Computed values

formula, space group, case, functional, result
2H-aluminum nitride, -, "complex of a vacant Al site and Ga incorporated on the Al sublattice, charge -2, spin 1/2, about Cs symmetry, nucleus: Al with 4 N at 1.88 to 1.90 Å, 4.6 Å from the atom with the most spin, mean of 2 alike", DD-PBE0 on HSE06 geometries, ²⁷Al CQ 2.16 MHz; Voronoi spin population of the atom 0.003 electrons
α-aluminium oxide, R-3c, "complex of Zr incorporated on the Al sublattice and Zr incorporated on the Al sublattice, charge -1, spin 1/2, about Ci symmetry, nucleus: Al with 6 O at 1.85 to 2.00 Å, 3.55 Å from the atom with the most spin, mean of 2 alike", hybrid DFT (HSE06), ²⁷Al CQ -4.44 MHz; nuclear quadrupole coupling asymmetry η 0.44; Voronoi spin population of the atom 0.002 electrons; s-orbital spin population in the atom's PAW sphere 0.001 electrons; site-projected net spin of p character (PAW sphere) 0.001 electrons